Ba3Zn2Ge2 in Immm; PBEsol; density ρ 5.512 g/cm³; nearest-neighbor distance averaged over all atoms 2.917 angstrom; lattice constant a 4.384 angstrom; cell length b 4.880 angstrom; lattice parameter c 19.38 angstrom; mean Zn-site bond distance (CN = 3) 2.555 angstrom
triclinic Cu2CdTiSeS3 in No. 1; r2SCAN; electron effective mass m* 0.78 m_0
orthorhombic carbon ditelluride in No. 60, at 0.5 GPa; r²SCAN+D3(BJ) (remark: doubtful); electron effective mass m* 0.60 m_0
Pb3HgTe4 in P4/mmm, at 8 GPa; rMS-RPBEl; volume 29 Å³/atom